Simulation summary

r²SCAN run on intermetallic Ba₂Au₄ZnIn₃ (P4̄m2) finished: density of states at the Fermi energy = 0.62 per eV per atom
r²SCAN run on yttrium nickel germanide (Y₂Ni₆Ge₃) (P6̄2m) finished: density of states at the Fermi energy = 0.59 per eV per atom
r²SCAN run on barium strontium iridium oxide (Ba₄SrIr₃O₁₂) (C2/m) finished: density of states at the Fermi energy = 0.34 per eV per atom
r²SCAN run on intermetallic HfNb₆Sn₆ (P6/mmm) finished: density of states at the Fermi energy = 0.40 per eV per atom
r²SCAN run on intermetallic Mg₂AgAu₄Zn (P4/mmm) finished: density of states at the Fermi energy = 0.25 per eV per atom
r²SCAN run on Ge1 S5 Sc5 (C2/m) finished: density of states at the Fermi energy = 0.21 per eV per atom
r²SCAN run on intermetallic Sc₂Zn₂Sn (P4/mbm) finished: density of states at the Fermi energy = 0.36 per eV per atom
r²SCAN run on Ag1 As2 O2 Y2 Zn1 (P4̄m2) finished: density of states at the Fermi energy = 0.18 per eV per atom
r²SCAN run on CaPd4Ag (F-43m) finished: density of states at the Fermi energy = 0.59 per eV per atom
r²SCAN run on CuNbSe2 (P63mc) finished: density of states at the Fermi energy = 0.031 per eV per atom
r²SCAN run on Th5Pb3 (P63/mcm) finished: density of states at the Fermi energy = 0.63 per eV per atom
r²SCAN run on intermetallic BaNi₂Zn (Pmma) finished: density of states at the Fermi energy = 0.61 per eV per atom